Computed values

CsAuTe (Pmma) / DD-r2SCANH with spin-orbit coupling / lowest direct band-to-band transition energy minus band gap in DD-r2SCANH: 0.00 eV
CsSi4(SeH)3Se7 (R3) / DD-r2SCANH with spin-orbit coupling / lowest direct band-to-band transition energy minus band gap in DD-r2SCANH: 0.11 eV
BaZrN2 (P4/nmm) / DD-r2SCANH with spin-orbit coupling / lowest direct band-to-band transition energy minus band gap in DD-r2SCANH: 0.00 eV
RaZrO₃ (Pm3̄m) / DD-r2SCANH with spin-orbit coupling / lowest direct band-to-band transition energy minus band gap in DD-r2SCANH: 0.01 eV